First-principles data

## hexagonal LiGaGe in P63mc, hexagonal
DFT-PBEsol results
calculated band gap Eg: 0.00 eV

## zinc-blende gallium monophosphide in F-43m, cubic, at 1 GPa
GW (G₀W₀@PBE) results
calculated band gap Eg: 2.17 eV
experiment: GaP (F-43m) at ambient pressure: band gap 2.26 eV (approximate)

## tetragonal BaZnSbF in P4/nmm, tetragonal, on the lattice of SrZnSbF
DFT-PBEsol results
calculated band gap Eg: 0.00 eV

## wurtzite beryllium monoxide in P63mc, hexagonal
DFT-PBEsol results
calculated band gap Eg: 7.47 eV
experiment: band gap 10.4 eV